HfTi2Ga4 (Immm) | MACE-MPA-0 (machine-learned potential) | isotropic shear modulus μ (Hill approximation) 57.45 GPa | E_Hill 149.1 GPa | isotropic Poisson ratio (VRH) 0.297 | longitudinal sound speed in the polycrystalline material 5.025 km s⁻¹ | polycrystalline transverse sound velocity 2.699 km s⁻¹ | Debye temperature from elastic wave velocities 351.4 K
ZnHg5S2Te4 (P3m1) | PET-OMat-S (machine-learned potential) | isotropic shear modulus μ (Hill approximation) 14.48 GPa | E_Hill 38.47 GPa | C11 60.55 GPa | C12 26.06 GPa | C13 23.91 GPa | C33 68.56 GPa